We ran r2SCAN+rVV10 on RbIn3Mo12Se5S7 (space group Pm, No. 6) and found that its area-averaged γ of the equilibrium crystal shape (ECS) is 0.37 J m-2, its surface area fraction of the dominant form on the equilibrium crystal shape is 29 %, its flatness of the equilibrium crystal habit is 1.01, its crystal elongation from the Wulff construction is 4.61, its equilibrium morphology sphericity is 0.72 and its formation energy E_f of 5 nm NPs is -0.560 eV per atom. We ran r2SCAN meta-GGA on the rubidium vanadium oxide RbVO3 (space group Pbcm, No. 57) and found that its area-averaged γ of the equilibrium crystal shape (ECS) is 0.30 J m-2, its surface area fraction of the dominant form on the equilibrium crystal shape is 48 %, its flatness of the equilibrium crystal habit is 1.09, its crystal elongation from the Wulff construction is 1.69, its equilibrium morphology sphericity is 0.87 and its formation energy E_f of 5 nm NPs is -2.498 eV per atom. We ran r2SCAN meta-GGA on NaCa5Nb6O19 (space group P21) (remark: with most of the surface rearranged) and found that its area-averaged γ of the equilibrium crystal shape (ECS) is 0.80 J m-2, its surface area fraction of the dominant form on the equilibrium crystal shape is 53 %, its flatness of the equilibrium crystal habit is 2.33, its crystal elongation from the Wulff construction is 1.08 and its formation energy E_f of 5 nm NPs is -2.958 eV per atom. We ran r2SCAN meta-GGA on the cesium tantalum sulfide CsTa34S4 (space group P4/mmm, No. 123) and found that its area-averaged γ of the equilibrium crystal shape (ECS) is 0.62 J m-2, its surface area fraction of the dominant form on the equilibrium crystal shape is 81 %, its flatness of the equilibrium crystal habit is 7.69, its crystal elongation from the Wulff construction is 1, its equilibrium morphology sphericity is 0.50 and its formation energy E_f of 5 nm NPs is -0.063 eV per atom. When ScGa3O6 (space group R-3) is calculated with r2SCAN meta-GGA, the area-averaged γ of the equilibrium crystal shape (ECS) is 1.34 J m-2, the surface area fraction of the dominant form on the equilibrium crystal shape is 23 %, the flatness of the equilibrium crystal habit is 1.2, the crystal elongation from the Wulff construction is 1, the equilibrium morphology sphericity is 0.95 and the formation energy E_f of 5 nm NPs is -2.377 eV per atom. We ran r2SCAN meta-GGA on ordered In0.5Ga0.5Ta2Te2 (space group C2/m, No. 12) and found that its area-averaged γ of the equilibrium crystal shape (ECS) is 0.13 J m-2, its surface area fraction of the dominant form on the equilibrium crystal shape is 50 %, its flatness of the equilibrium crystal habit is 1.63, its crystal elongation from the Wulff construction is 8.56, its equilibrium morphology sphericity is 0.54 and its formation energy E_f of 5 nm NPs is -0.332 eV per atom. When DyAsTe (space group P4/nmm, No. 129) (face: (0 0 1)) is calculated with r2SCAN meta-GGA, the area-averaged γ of the equilibrium crystal shape (ECS) is 0.39 J m-2, the surface area fraction of the dominant form on the equilibrium crystal shape is 50 %, the flatness of the equilibrium crystal habit is 2.45, the crystal elongation from the Wulff construction is 1, the equilibrium morphology sphericity is 0.78 and the formation energy E_f of 5 nm NPs is -1.226 eV per atom. When ordered Rb0.5Na0.5SrIr3Si3 (space group P4mm, No. 99) is calculated with r2SCAN+rVV10, the area-averaged γ of the equilibrium crystal shape (ECS) is 0.48 J m-2, the surface area fraction of the dominant form on the equilibrium crystal shape is 79 %, the flatness of the equilibrium crystal habit is 7.2, the crystal elongation from the Wulff construction is 1, the equilibrium morphology sphericity is 0.52 and the formation energy E_f of 5 nm NPs is -0.621 eV per atom.